DFT results

According to r2SCAN, Ti3NiPd2Ge3 (Amm2) ([100] axis strained by +4.5%, remaining dimensions unchanged) (remark: without LO-TO splitting) has a highest zone-center phonon frequency of 261 cm-1.
According to PBEsol, IrRh3 (I4/mmm) has a formation energy of -0.02 eV/atom.